Computed values

DFT (r2SCAN) predicts that Hf3InGaB3 (P321) has a shear modulus μ of 82 GPa and a Young's modulus of elasticity of 209 GPa. DFT (r2SCAN) predicts that Ti2TaMoC4 (I-4m2) has a net magnetization of 0.00 μB per atom. DFT (r2SCAN) predicts that the (100) surface plane of Cu2Mo4O13 (P-1) has a ΔE_ads(H2O) at a metal/metalloid cation site of -0.81 eV, a ΔE_ads(CO) at a metal/metalloid cation site of -0.86 eV and an E_ads(CO) − E_ads(H2O) on a metal or metalloid ion of -0.05 eV. DFT (r2SCAN) predicts that the (301) surface plane of CaNd2Os3Si9 (Fmm2) has a surface energy γ of 1.47 J/m². r²SCAN+rVV10 predicts that PtAu2 (P-3m1) has a compression modulus of 205 GPa. DFT (r2SCAN) gives the (01-15) surface plane of Pd3Cu2 (R-3m) (slab: large) an E_ads(F) from r2SCAN of 0.10 eV. hybrid DFT (HSE06) predicts that brownmillerite-type Sr2In2O5 has a calculated smallest direct band-gap energy Eg,dir of 2.31 eV and a calculated Eg^SOC of 2.30 eV. DFT (r2SCAN) predicts that SmCo2B2 (I4/mmm) has a calculated density of 7.85 g/cm3 and a total density of states (TDOS) at EF of 0.33 per eV per atom. DFT (r2SCAN) predicts that the (101) surface of Na2CuSbSe4 (I-4) has a surface energy γ of 0.21 J/m². DFT (r2SCAN) gives Fe4As5Se3 (P1) a calculated density of 7.24 g/cm3, an energy above the lowest-energy combination of other phases of 43 meV per atom, a cohesive energy of 3.59 eV per atom and a total density of states (TDOS) at EF of 0.20 per eV per atom. DFT (r2SCAN) gives ScH2Br (R-3m) a formation energy per atom of -1.06 eV per atom. r²SCAN+rVV10 predicts that BaIn2Te4 (Cccm) has a volume per atom of 37.8 A^3/atom.